{"formula": "W2NiB2", "sg": "Immm", "case": "(010) surface, no spin", "xc": "r2SCAN meta-GGA", "work function φ [eV]": 5.13}
{"formula": "Cs3Hg4", "sg": "Immm", "case": "(0 0 1) facet", "xc": "r2SCAN+rVV10", "specific surface energy [J/m^2]": 0.17}
{"formula": "PrNiSi2", "sg": "Cmcm", "xc": "DFT (PBEsol)", "bulk modulus K [GPa]": 125}
{"formula": "InGaN2", "sg": "Pna21", "xc": "r2SCAN meta-GGA", "atomic volume [Å^3/atom]": 13.3}
{"formula": "VMnGa8", "sg": "Pm-3m", "xc": "r2SCAN meta-GGA", "maximum local moment m_max [Bohr magnetons]": 1.57, "magnetic polarization J [T]": 0.00, "absolute spin polarisation at the Fermi level [%]": 0.00, "FM stabilisation energy against the most favourable competing order [meV per magnetic atom]": -101}
{"formula": "HfCuGe", "sg": "I4/mmm", "xc": "r2SCAN meta-GGA", "density [g/cm3]": 11.00, "E_hull (compound itself excluded from the hull) [meV per atom]": -55, "cohesion energy [eV/atom]": 5.29, "total density of states (TDOS) at E_F [per eV per atom]": 0.24}
{"formula": "Li2MgCl4", "sg": "Imma", "xc": "evGW0", "computed band gap [eV]": 9.14}
{"formula": "NaGaTe2", "sg": "I4/mcm", "xc": "derived from HSE06, and from the study of doping limits (r2SCAN+rVV10, against HSE06's band edges)", "width of the Fermi-level window between the doping limits [eV]": 1.28}